DFT results

Q: What does DFT (PBEsol) give for a S atom occupying a Te lattice site (next to 1 Bi and 5 Sn) in BiSn₄Te₅ (space group I4/m, No. 87) (substitution level 1/15)?
A: The substitution energy is -0.1 eV.

Task: estimate the hybrid DFT (HSE06) result for AlAu₅Pd₆(001) surface (space group Immm, No. 71) (12.4 Å thick film).
Answer: density of states within about 0.2 eV of the Fermi level 0.227 states/eV per atom

Q: What does GW (G0W0@r2SCAN) give for a Hg atom occupying a Cd lattice site in BeCd₂O₃ (space group Cmc2₁, No. 36) (substitution level 1/16)?
A: The calculated widest gap near the Fermi level is 1.694 eV and the calculated gap between filled and empty levels is 1.694 eV.

Q: What does r2SCAN+rVV10 give for a neutral vacancy on the Si sublattice in AlBaFSi (space group P4/nmm, No. 129) (32 atoms per supercell) (remark: doubtful: the moment doesn't fit the electron count, so bands are partly filled on this k-mesh)?
A: The net spin moment of the cell is 0.889 μB and the largest spin moment on one atom is 0.055 μB.

Task: estimate the DFT (PBEsol) result for a Ga atom occupying a Hg lattice site in Ag₃Hg (space group Pm3̄m, No. 221) (substitution level 1/8).
Answer: density of states within about 0.4 eV of the Fermi level 0.269 states/eV per atom

Task: estimate the DFT (PBEsol) result for AgCo₄Nb₂Ti (space group C2/m, No. 12).
Answer: volume 13 Å³/atom

Q: What does DFT (r2SCAN) give for Hf substituting for Sc (8-fold site) in YSc4Ir5 (space group P4/mmm) (1 in 16)?
A: The lattice constant a is 3.176 Å, the lattice constant c is 17.09 Å, the mean distance from the doped site to its 8 nearest neighbours is 2.775 Å and the change in volume per atom is 0.323 %.

Q: What does hybrid DFT (HSE06) give for a (110) slab of GeMgO₃ (thickness of about 8 Å, with substitution of the outermost O by S)?
A: The electron affinity is 4.8 eV.